DFT-r2SCAN predicts that tetragonal NaCuAl2Si [No. 139] has a mean atomic volume of 17.4 Å^3/atom.
DFT-r2SCAN gives Ba6AsH6I3 [R-3m] a shear modulus G of 15 GPa and a modulus of elasticity of 39 GPa.
DFT-r2SCAN gives trigonal Ba12Pd23B [No. 156] a mean atomic volume of 21.8 Å^3/atom.
DFT-r2SCAN gives cubic Co7Ni [No. 225] a mean atomic volume of 10.8 Å^3/atom.
DFT-r2SCAN gives cubic Cs6MgGe8 [No. 205] a formation enthalpy of -0.31 eV per atom.
DFT-r2SCAN gives Ni5Pt3O12 [R3c] a formation enthalpy of -0.88 eV per atom.
DFT-r2SCAN predicts that cubic NiSiP [No. 198] has a D_calc of 4.67 g cm⁻³, an energy relative to competing phases of 269 meV atom⁻¹, an atomisation energy per atom of 4.37 eV per atom and a density of states at the Fermi level of 0.59 per eV per atom.
r2SCAN+rVV10 predicts that monoclinic K2CaSnCl6 [No. 14] has a shear modulus G of 10 GPa and a modulus of elasticity of 26 GPa.